DFT results

Crystal	Theory	Remark	Binding energy to the surface (negative if bound) [eV]	Formation energy, gas references CH4, NH3, SiH4, HCl and H2 [eV]
SiCl3N(C(CH3)(NCH3))(CH3) fragment on Ni–Si-terminated NiSi (111)	r2SCAN+rVV10//rev-vdW-DF2	the same calculation in rev-vdW-DF2 missed its lab check; a lower, chelated state may have been missed	-1.48	0.45